Computed values

Ca3Al2P4 (space group C2/c), Se substituting for P (6-fold site), 1 in 16 by DFT-HSE06 (remark: doubtful: it includes the strain energy of another functional's geometry) -> substitutional energy 0.3 eV
SrCaAuSi3 (space group Fmmm), neutral Sr-on-Ca antisite, 24-atom cell by DFT-r2SCAN -> average nearest-neighbor outward relaxation at the defect site 0.027 Å, max. displacement of host atoms 0.042 Å